Calculated properties

| Formula | Symmetry | Theory | Result |
|---|---|---|---|
| VP2O7 | P-1 | r²SCAN+U | V_zz(V) 8.19 ×10²¹ V/m²; η_Q(V) 0.26; V quadrupolar coupling constant C_Q (absolute value) 10.3 MHz; position of the highest-frequency peak in the vanadium NQR spectrum 2.19 MHz |
| AcZrSbO6 | No. 163 | r²SCAN shifted to the HSE06 gap | n_∞ 1.89; high-frequency dielectric constant ε_∞ 3.57; real part of the complex refractive index at 589 nm 1.92; Δn(λ → ∞) 0.060; birefringence value (Δn) at λ = 589 nm 0.065; Abbe number 44 |
| La2ZnIn3 | Fmmm | r2SCAN meta-GGA | La 5d partial density of states at the Fermi level per eV per La atom 1.13; La 4f partial density of states at the Fermi level per eV per La atom 0.081; Zn 3d partial density of states at the Fermi level per eV per Zn atom 0.012; In 5s partial density of states at the Fermi level per eV per In atom 0.014; In 5p partial density of states at the Fermi level per eV per In atom 0.31 |
| VMoNiIr | No. 47 | r2SCAN meta-GGA | unscreened intraband plasma energy 5.85 eV; unscreened plasma energy (minimum over polarisation directions) 5.70 eV; lowest-energy plasmon 12.70 eV; solar-weighted absorptance of an optically thick sample 33 %; fraction of daylight transmitted by a 10-nm-thick film 9 %; hyperbolic window width 0.00 eV |